| Formula | Space group | Case | Theory | Remark | Result |
|---|---|---|---|---|---|
| In1 Li2 Se4 Y1 | P2/m | - | hybrid DFT (HSE06) | - | calculated smallest direct gap 1.675 eV |
| Cd2 Hg1 Mg2 Te5 | R3m | -2.4% (0001) biaxial strain | hybrid DFT (HSE06) | without LO-TO splitting | top optical phonon 283 cm-1 |
| HfTaIn4 | P4/mmm | - | DFT-LDA | - | calculated band gap 0.0 eV |
| Ge2 In1 O7 Y1 | C2 | - | DFT (PBEsol) | - | mean electronic relative permittivity 3.768; long-wavelength refractive index (mean over directions) 1.941 |
| NbPt2Cu | Pmmm | on the lattice of WPt2Cu | DFT (r2SCAN) | - | mean distance to the nearest neighbour 2.666 Å; mean distance from the Nb site to its 12 nearest neighbours 2.747 Å |
| Au2 Mg1 Sn1 Te4 | I$\bar{4}$ | - | HISS+SOC | - | calculated smallest direct gap 0.445 eV; hole mass (harmonic mean over directions) 0.114 m_e |
| Mg1 Pb1 Se2 | P$\bar{3}$m1 | - | DFT (PBEsol) | - | energy of formation -0.8 eV/atom |
| C1 N4 Rb4 Si1 | C2/m | - | DFT (r2SCAN) | - | volume 23 Å³/atom |
| Mg3 Zr2 | R$\bar{3}$m | - | LDA (VWN) | - | density of states within about 0.2 eV of the Fermi level 0.807 states/eV per atom |
| Bi1 K3 Te4 | I$\bar{4}$3m | - | SCAN+rVV10 | - | energy of formation -0.7 eV/atom |
| Al3B2P4Sb | R3m | on the lattice of Al3B2As4Sb | hybrid DFT (HSE06) | - | density of states within about 0.2 eV of the Fermi level 0.078 states/eV per atom |
| Fe1 Ga2 Si1 | P6$_3$/mmc | in the FeAl$_2$Si lattice | r²SCAN-L | - | density of states within about 0.2 eV of the Fermi level 0.376 states/eV per atom |
| TiNiCuSi2 | I-4m2 | on the lattice of ZrNiCuSi2 | DFT (r2SCAN) | - | density of states within about 0.2 eV of the Fermi level 0.374 states/eV per atom |
| Ag2 Fe1 S4 V1 | Amm2 | - | hybrid DFT (HSE06) | not the ground state | largest spin moment on one atom 3.549 μB |
| Ga1 In4 P2 Sb3 | R3m | - | TM | doubtful: it includes the strain energy of another functional's geometry | energy of formation 0.0 eV/atom |
| Co1 Si6 Sr1 | P4/mmm | - | PET-OMat-S (machine-learned potential) | without LO-TO splitting | top optical phonon 436 cm-1 |